Calculated properties

- TiPN3 in Amm2, Fe substituting for Ti, 1 in 6: GGA-PBEsol (remark: doubtful: the moment doesn't fit the electron count, so bands are partly filled on this k-mesh) total spin magnetic moment of the cell 3.778 Bohr magnetons, highest spin moment of any atom 2.753 Bohr magnetons
- ordered Hf1.5Ti1.5N2O3 in Amm2, P_O (next to 1 Hf and 2 Ti), substituted fraction x = 1/18: r2SCAN+D3(BJ) total spin magnetic moment of the cell 1 Bohr magnetons, highest spin moment of any atom 0.291 Bohr magnetons
- ordered InP0.5Sb0.5 in P3m1, V_In[0] (next to 3 P and 1 Sb), periodic cell with 36 atoms: vdW-DF-cx (remark: doubtful) total spin magnetic moment of the cell 0.303 Bohr magnetons, highest spin moment of any atom 0.038 Bohr magnetons
- ordered AlSe0.5S0.5 in P-6m2, Al_Se[0], periodic cell with 32 atoms: DFT-LDA (remark: doubtful: the moment doesn't fit the electron count, so bands are partly filled on this k-mesh) total spin magnetic moment of the cell 0.769 Bohr magnetons, highest spin moment of any atom 0.043 Bohr magnetons
- trigonal Ge2Bi2Te5, Ge_i[0], periodic cell with 36 atoms: LAK (remark: doubtful: the moment doesn't fit the electron count, so bands are partly filled on this k-mesh) total spin magnetic moment of the cell 0.666 Bohr magnetons, highest spin moment of any atom 0.060 Bohr magnetons
- AlInO3 in R32, V_Al[0], periodic cell with 40 atoms: PBEsol+D3 total spin magnetic moment of the cell 3 Bohr magnetons, highest spin moment of any atom 0.299 Bohr magnetons
- rutile MnF2, V_Mn[0], periodic cell with 24 atoms: r2SCAN+rVV10 (remark: doubtful: the moment doesn't fit the electron count, so bands are partly filled on this k-mesh) total spin magnetic moment of the cell 3.351 Bohr magnetons, highest spin moment of any atom 4.228 Bohr magnetons
- ordered Sc0.125Ga0.5Al0.375N in Pm, V_Al[0] (site 3 of 3), periodic cell with 32 atoms: DFT-LDA total spin magnetic moment of the cell 3 Bohr magnetons, highest spin moment of any atom 0.763 Bohr magnetons